Computed values

Within transition-state theory on HSE06-D3(BJ)//r2SCAN+rVV10, the reaction [C6H5FN]* + HfCl4 → Cl* + [C6H5FN]HfCl3 at a full inhibitor layer of FC6H4NH2 (bound by FC6H4NH2 + OH* → C6H5NF* + H2O; 3.3 per nm²), less one molecule per cell, on a-HfO2 (6.7 OH/nm²) (1.19 nm² periodic slab, gas held at 10 Pa) (remark: not checked against measurements; from a constrained structure, not a true saddle; in the adsorbed product the ligand only bridges to the surface; one patch of a glass that a learned potential made; with estimated vibrations) is found to have a log10(r_net / s⁻¹) per site at 150 °C, competing reactions neglected of -14.5, a log10(r_net / s⁻¹) per site at 250 °C, competing reactions neglected of -8.6 and a log10(r_net / s⁻¹) per site at 350 °C, competing reactions neglected of -4.1.
Within transition-state theory on r2SCAN+rVV10, tricarbonyl(trimethylenemethane)ruthenium adsorbed on a full inhibitor layer of aniline (bound by aniline → C6H6N* + ½ H2; 4.0 per nm²), less one molecule per cell, on Ru(0001)-(2×2)-O (0.25 ML, hcp sites) (1.76 nm² periodic slab, gas held at 10 Pa) (remark: not checked against measurements; with estimated vibrations) is found to have a log10 θeq of the intact molecule at 250 °C, neglecting reactions of -4.5.
Within transition-state theory on optB88-vdW//r2SCAN+rVV10, the reaction [C2H5S]* + HfCl4 → Cl* + [C2H5S]HfCl3 at a full inhibitor layer of diethyl disulfide (bound by Et2S2 → 2 C2H5S*; 2.7 per nm²) on bare Cu(111) surface (1.48 nm² periodic slab, gas held at 10 Pa) (remark: not checked against measurements; from a constrained structure, not a true saddle; the products lie above the transition state; the top may be a constrained point on the way into the layer; with estimated vibrations) is found to have an Arrhenius activation energy for reaction from the adsorbed state (250 °C) of 0.10 eV, a common logarithm of the forward reaction rate coefficient (per second, from the adsorbed state) at 250 °C of 11.5 and a log10 of the reaction probability at 250 °C of -5.3.
Within transition-state theory on ωB97M-V//r2SCAN+rVV10, the reaction C6H12BO3* + H* → C6H13BO3 at a full inhibitor layer of pinacolborane (bound by HBpin + H* → BC6H12O2* + H2; 2.7 per nm²) on a-Al2O3 (7.2 OH/nm²) (1.11 nm² supercell) (remark: r2SCAN+rVV10 missed its lab check on layers' densities and losses; one patch of a glass that a learned potential made; the slab has a lower form) is found to have a log10(r_net / s⁻¹) per site at 150 °C, competing reactions neglected of 1.0, a log10(r_net / s⁻¹) per site at 250 °C, competing reactions neglected of 4.4, a log10(r_net / s⁻¹) per site at 350 °C, competing reactions neglected of 6.7 and a log10(r_net / s⁻¹) per site at 450 °C, competing reactions neglected of 8.1.
Within HSE06-D3(BJ)//r2SCAN+rVV10, the reaction Ru(tmm)(CO)3 → Ru(tmm)(CO)2* + CO (Ru(tmm)(CO)3 = tricarbonyl(trimethylenemethane)ruthenium) at a full inhibitor layer of ethanol (bound by EtOH + OH* → C2H5O* + H2O; 4.5 per nm²), less one molecule per cell, on hydroxylated monoclinic ZrO2(-111), with 4.5 bridging OH per nm² (1.33 nm² cell) (remark: not checked against measurements; a spectator ligand has slipped on or left its metal) is found to have a reaction energy between isolated reactants and isolated products of 1.43 eV.
Within transition-state theory on r2SCAN+rVV10, the reaction Ru(C5H5)(CO)2* + H2 → RuH(CO)2* + CpH on amorphous WO3 with 4.1 OH per nm² (a model of tungsten's native oxide), carrying the product of O-H* + RuCpEt(CO)2 → O-Ru(C5H5)(CO)2* + C2H6 (1.46 nm² cell, gas at 10 Pa) (remark: not checked against measurements; a lower path may exist; one patch of a glass that a learned potential made; other bonds change too; the precursor's own reaction is doubtful) is found to have a log10(r_net / s⁻¹) per site at 150 °C, competing reactions neglected of -17.4, a log10(r_net / s⁻¹) per site at 250 °C, competing reactions neglected of -13.1, a log10(r_net / s⁻¹) per site at 350 °C, competing reactions neglected of -10.2 and a log10(r_net / s⁻¹) per site at 450 °C, competing reactions neglected of -8.0.
The reaction Mo(PhEt)2 → Mo(PhEt)* + PhEt (Mo(PhEt)2 = bis(ethylbenzene)molybdenum) on α-cristobalite SiO2(101) (Si-H coverage 4.9 nm⁻²) (1.63 nm² periodic slab, gas held at 10 Pa) was studied in transition-state theory on ωB97M-V//r2SCAN+rVV10 (remark: r2SCAN+rVV10 missed its lab check on sticking probabilities; a lower path may exist; from a constrained structure, not a true saddle; with estimated vibrations), where its Arrhenius activation energy for reaction from the adsorbed state (250 °C) equals 2.39 eV, its common logarithm of the forward reaction rate coefficient (per second, from the adsorbed state) at 250 °C equals -9.2 and its log10 of the reaction probability at 250 °C equals -21.5.
The reaction [C4H3S]* + Mo(CO)6 → [C4H3S]Mo(CO)5* + CO at a full inhibitor layer of thiophene (bound by thiophene → C4H3S* + ½ H2; 3.9 per nm²), less one molecule per cell, on bare TiN(100) (1.78 nm² cell) was studied in optB88-vdW//r2SCAN+rVV10 (remark: not checked against measurements), where its reaction energy between isolated reactants and isolated products equals 0.39 eV.
The reaction C5H14NSi* → CH2* + C4H12NSi* at a full inhibitor layer of (dimethylamino)trimethylsilane (bound by SiMe3(NMe2) → SiC5H14N* + ½ H2; 2.0 per nm²) on bare Rh(111) surface (0.99 nm² supercell) was studied in rev-vdW-DF2//r2SCAN+rVV10 (remark: r2SCAN+rVV10 missed its lab check on layers' densities and losses; its electronic state is in doubt; r2SCAN+rVV10's magnetism here may be an artefact; the products may lie far above their lowest places), where its ΔEr (products adsorbed on the surface) equals -0.39 eV.
The reaction MoOCl4 → MoOCl4 (which only trades Cl with the surface, and is left with no bond to it) on Cl/Si(100)-(2×1) at one Cl per dimer atom (1.18 nm² supercell) was studied in r2SCAN+rVV10 (remark: not checked against measurements; a product has no bond to the surface, and might desorb), where its reaction energy to the adsorbed products, relative to the separated reactants equals -0.31 eV.
The reaction C6H9* + H2 → hexyne + H* at a full inhibitor layer of 3-hexyne (bound by hexyne → C6H9* + ½ H2; 3.0 per nm²) on bare Pt(111) surface (1.67 nm² periodic slab, gas held at 10 Pa) was studied in transition-state theory on r2SCAN+rVV10 (remark: this method missed its lab check on layers' densities and losses), where its log10 k_des (k_des in s⁻¹) for the gaseous product at 250 °C equals -2.3 and its log10 of the reaction probability at 250 °C equals -10.7.
Within transition-state theory on r2SCAN+rVV10, the reaction C7H18NSi* + H2O → SiMe3(NEt2) + OH* at a full inhibitor layer of (diethylamino)trimethylsilane (bound by SiMe3(NEt2) → SiC7H18N* + ½ H2; 2.0 per nm²) on bare W(110) surface (1.48 nm² periodic slab, gas held at 10 Pa) (remark: this method missed its lab check on layers' densities and losses) is found to have a log10 k_des (k_des in s⁻¹) for the gaseous product at 250 °C of 10.2 and a log10 of the reaction probability at 250 °C of -10.0.
Within transition-state theory on rev-vdW-DF2//r2SCAN+rVV10, the reaction Ru(chd)(CO)2* + H2 → RuH(chd)(CO)2* + H* (with that H on an atom that held the fragment) on amorphous MoO3 with 4.1 OH per nm² (a model of molybdenum's native oxide), carrying the product of Ru(chd)(CO)3 → Ru(chd)(CO)2* + CO (1.46 nm² periodic slab, gas held at 10 Pa) (remark: not checked against measurements; a spin crossing wasn't calculated; one patch of a glass that a learned potential made; the precursor's own reaction is doubtful; the product can fall back, so it assumes a further step that takes 1 s) is found to have a log10(r_net / s⁻¹) per site at 150 °C, competing reactions neglected of -8.0, a log10(r_net / s⁻¹) per site at 250 °C, competing reactions neglected of -7.8, a log10(r_net / s⁻¹) per site at 350 °C, competing reactions neglected of -8.2 and a log10(r_net / s⁻¹) per site at 450 °C, competing reactions neglected of -8.4.
The reaction MoCl5 → MoCl5* (between the inhibitors) at a full inhibitor layer of butanal (bound by butanal → C4H7O* + ½ H2; 6.1 per nm²), less one molecule per cell, on bare Co(0001) (1.47 nm² cell) was studied in rev-vdW-DF2//r2SCAN+rVV10 (remark: not checked against measurements; the adsorbed precursor is ionized, so this holds only at about one per cell; the inhibitors move aside, over an unknown barrier; the reference layer relaxed to a lower form; the top may be a constrained point on the way into the layer), where its ETS − EIS, with the adsorbed state as initial state (IS) equals 0.58 eV.
The reaction O-[C3H9Si]* + Ru(EtCp)2 → O-Ru(EtCp)* + [C3H9Si]EtCp (Ru(EtCp)2 = bis(ethylcyclopentadienyl)ruthenium) at a full inhibitor layer of (dimethylamino)trimethylsilane (bound by SiMe3(NMe2) + H* → SiC3H9* + C2H7N; 2.5 per nm²) on amorphous Si2N2O with 1.7 NH2, 3.4 OH and 3.4 NH per nm² (1.18 nm² cell, gas at 10 Pa) was studied in transition-state theory on ωB97M-V//r2SCAN+rVV10 (remark: not checked against measurements; from a constrained structure, not a true saddle; its edge-sharing tetrahedra may be unusually reactive; one patch of a glass that a learned potential made; the final products' energy is unknown; the slab has a lower form; with estimated vibrations), where its log10(r_net / s⁻¹) per site at 150 °C, competing reactions neglected equals -57.2, its log10(r_net / s⁻¹) per site at 250 °C, competing reactions neglected equals -46.6 and its log10(r_net / s⁻¹) per site at 350 °C, competing reactions neglected equals -39.4.
The reaction O-H* + RuCp2 → O-Ru(C5H5)* + CpH (RuCp2 = bis(cyclopentadienyl)ruthenium) on disordered RuO2 adlayer on Ru(0001) with surface OH coverage of 3.8 per nm² (model of native RuOx on Ru) (1.57 nm² supercell) was studied in r2SCAN+rVV10 (remark: this method missed its lab check on barriers; one patch of a glass that a learned potential made), where its ETS − EIS, with the adsorbed state as initial state (IS) equals 1.62 eV and its saddle-point energy relative to the isolated reactants equals 0.51 eV.